Simulation summary

Si(110) surface with all other sites capped by H, band of the symmetric B-H stretch of BH2 bonded to Si (one mode per cell) at the reacting site after the step BH3(g) → BH2* + H* (at two bonded surface atoms (bare Si and bare Si)), 1.3 nm² cell
functional: DFT (PBEsol)
remark: not checked against measurements; the product may have lower forms; rough, from few k-points
IR intensity per cell summed over both in-plane directions: 38 km/mol